Calculated properties

Calculations on a rhombohedral SrCa2Zn2Ga2(11-20) slab in R-3m (11.2 Å thick) with r²SCAN yield a work function Φ of 3.37 eV. Calculations on the point defect Zn(Ti) in L12 TiPt3 in Pm-3m (on 1 of 8 sublattice sites) with optB86b-vdW (remark: doubtful) yield a DOS near E_F (about ±0.4 eV) of 0.480 states/eV per atom. With r²SCAN, we obtain for a tetragonal Fr2RbNbTe4(100) slab in I-42m (9.2 Å thick) (remark: doubtful: the cells may differ in a second way, such as a distortion that only some of them made, so their differences needn't come from the stated change) an ionization potential of 4.96 eV. With MACE-MPA-0 (machine-learned potential), we obtain for tetragonal Au5Cu3 in P4/mmm a bulk modulus B of 131 GPa. With rVV10, we obtain for the point defect V(Zr) (q = 0) in trigonal Hf2Zr2NbS10 in P-3m1 (45 atoms per supercell, pure elements as reference) (remark: doubtful: the cells may differ in a second way, such as a distortion that only some of them made, so their differences needn't come from the stated change) a ΔE_f of 7.01 eV. With r²SCAN, we obtain for tetragonal AmOBr in P4/nmm (remark: doubtful) a DOS near E_F (about ±0.4 eV) of 0.762 states/eV per atom and a DOS spin polarization near E_F of 100 %. Calculations on a monoclinic BaRu2O8(110) slab in C2/m (4.7 Å thick) with r²SCAN yield a DOS near E_F (about ±0.2 eV) of 0.626 states/eV per atom, a DOS spin polarization near E_F of 99.73 % and a maximum site-projected spin moment of 0.451 Bohr magnetons. Calculations on the point defect Co(Cr) (14-fold site) in orthorhombic V4MoCr3 in Pmmm (on 1 of 12 sublattice sites) with r²SCAN yield a substitutional energy of -0.70 eV. With HSE06, we obtain for the point defect N(O) in tetragonal NaLiSeO4 in I-4 (x_N = 25%) an a-axis length of 5.275 Å, a c of 7.997 Å, a ⟨d_NN⟩ at the dopant site of 1.738 Å and a ΔV/V (per-atom volumes) of 5.508 %. Calculations on the point defect V(Pd) (q = 0) (8-fold site) in rhombohedral Ti3Pd4 in R-3 (supercell of 28 atoms, under titanium-rich conditions) with PET-OMAD-S (machine-learned potential) yield a ΔE_f of 0.66 eV. With r²SCAN, we obtain for a rhombohedral TiTaCN(11-20) slab in R3m (4.6 Å thick) an average nearest-neighbour interatomic distance of 2.091 Å, a slab thickness d between the centres of the outermost atoms of 3.198 Å and a minimum interatomic distance of 2.037 Å. With HISS, we obtain for orthorhombic HfIrCoIn in Imm2 a DOS near E_F (about ±0.4 eV) of 0.261 states/eV per atom, a DOS spin polarization near E_F of 62.09 % and a maximum site-projected spin moment of 1.707 Bohr magnetons. Calculations on Cd substituting for Al (site 2 of 2) in Ti12NiAl3 in P4/mmm (1 in 6) with optB88-vdW yield a DOS near E_F (about ±0.4 eV) of 1.297 states/eV per atom. Calculations on the point defect Cr(Mn) (site 1 of 2) in tetragonal Mn2Fe3 in P4/mmm (x_Cr = 12.5%) with r²SCAN (remark: doubtful: the cells may be in different spin or electronic states, so their differences needn't come from the stated change) yield a DOS near E_F (about ±0.4 eV) of 0.762 states/eV per atom, a DOS spin polarization near E_F of -33.43 %, a net magnetic moment of the simulation cell (spin only) of 41.13 Bohr magnetons and a maximum site-projected spin moment of 3.608 Bohr magnetons. With PBEsol+D3(BJ), we obtain for trigonal CsPbTlBr6 in P312 (remark: doubtful) a directionally averaged hole effective mass (harmonic mean) of 6.809 m0. Calculations on the point defect W(Hf) in rhombohedral Hf2ZrTiN4 in R-3m (on 1 of 8 sublattice sites) with PET-OMat-S (machine-learned potential) yield a substitutional energy of 3.62 eV.